First-principles data

Crystal & Case & Method & Remark & Result \\
\hline
α-cristobalite SiO2(101) with 4.9 single silanols per nm² & band of the Si-O stretch of O bonded to In and Si (one mode per cell) at the reacting site after the step O-H* + InMe3 → O-InMe2* + CH4, 1.6 nm² cell & r2SCAN+rVV10 & the product may have lower forms & ⟨d⟩ of the stretching bonds 1.593 Å; Cartesian harmonic force constant k coupling the two atoms along their bond 30.6 eV/Å²; band composition (share of the assigned motion) 74 % \\
H-terminated Ge(110) (apart from the reaction site) & band of the Ge-H stretch of GeH bonded to three Ge (one mode per cell) at the reacting site before the step SiH3CH3(g) → SiH2CH3* + H* (at two bonded surface atoms (bare Ge and bare Ge)), supercell cross-section 1.4 nm² & rev-vdW-DF2 & - & ⟨d⟩ of the stretching bonds 1.566 Å \\
2×1-reconstructed (100) face of silicon with each row consisting of identically oriented NH2–Si–Si–H dimers & band of the Si-H stretch of SiH bonded to three Si (3 modes per cell) at the reacting site before the step N-H* + HfCl4 → N-HfCl3* + HCl, supercell cross-section 1.2 nm² & r2SCAN+rVV10 & - & ⟨d⟩ of the stretching bonds 1.498 Å; Cartesian harmonic force constant k coupling the two atoms along their bond 15.5 eV/Å² \\
hydroxylated α-Al2O3(0001) slab bearing 15.3 bridging OH per square nanometer of surface & band of the symmetric Si-H stretch of SiH3 bonded to O (one mode per cell) at the reacting site after the step O-H* + SiH3(NSi2H6) → O-SiH3* + disilazane, supercell cross-section 1.4 nm² & r2SCAN+rVV10 & the product may have lower forms & ⟨d⟩ of the stretching bonds 1.486 Å; Cartesian harmonic force constant k coupling the two atoms along their bond 16.0 eV/Å² \\
AlN(10-10) passivated with one NH2 group on every outermost Al and one H atom on every outermost N & band of the N-H stretch of hydrogen-bonded NH bonded to three Al (one mode per cell) at the reacting site after the step N-H* + MoO2Cl2 → N-MoO2Cl* + HCl, supercell cross-section 0.9 nm² & r2SCAN+rVV10 & the product may have lower forms & ⟨d⟩ of the stretching bonds 1.034 Å; Cartesian harmonic force constant k coupling the two atoms along their bond 34.0 eV/Å²; HB length (H...O) 1.82 Å \\
(10-10) face of beta-Si3N4 carrying 4.5 NH2 sites and 4.5 NH sites per nm² & band of the symmetric N-H stretch of hydrogen-bonded NH2 bonded to Si (6 modes per cell), supercell cross-section 1.3 nm² & r2SCAN+rVV10 & - & ⟨d⟩ of the stretching bonds 1.017 Å; Cartesian harmonic force constant k coupling the two atoms along their bond 39.5 eV/Å²; HB length (H...N) 2.13 Å \\
otherwise H-covered 4H-SiC(000-1) with bilayer steps & band of the Si-H stretch of SiH3 bonded to Si (the higher in wavenumber of 2 such; one mode per cell) at the reacting site after the step SiH4(g) → SiH3* + H* (at an atom of a step's edge and the lower terrace's nearest (bare Si and bare C); with very narrow terraces), supercell cross-section 2.6 nm² & DFT (PBEsol) & the product may have lower forms & ⟨d⟩ of the stretching bonds 1.502 Å \\
hydroxylated (-111) surface of monoclinic HfO2 with 2.3 terminal OH/nm² and 2.3 bridging OH/nm² & band of the symmetric Hf-O stretch of OH bonded to two Hf (mixed with the symmetric Hf-O stretch of O bonded to two Hf; skeletal bend at Hf bonded to two Cl and three O; one mode per cell) at the reacting site before the step (O)2HfCl2* + H2O → (O)2HfCl(OH)* + HCl (earlier: HfCl4 binds at O-H and loses Cl as HCl, then the grafted group loses Cl as HCl to another O-H), supercell cross-section 1.3 nm² & r2SCAN+rVV10 & - & ⟨d⟩ of the stretching bonds 2.127 Å; Cartesian harmonic force constant k coupling the two atoms along their bond 6.0 eV/Å² \\
bare Al(111) & band of the antisymmetric Hf-Cl stretch of Cl bonded to Hf (2 modes per cell) at the reacting site after the step HfCl4 → HfCl3* + Cl*, 1.1 nm² cell & rev-vdW-DF2 & the product may have lower forms & ⟨d⟩ of the stretching bonds 2.345 Å \\
hydroxylated (111) facet of bixbyite-structured In2O3 with 3.4 bridged OH groups/nm² & band of the O-H stretch of OH bonded to three In (3 modes per cell), supercell cross-section 1.8 nm² & DFT (PBEsol) & - & ⟨d⟩ of the stretching bonds 0.974 Å \\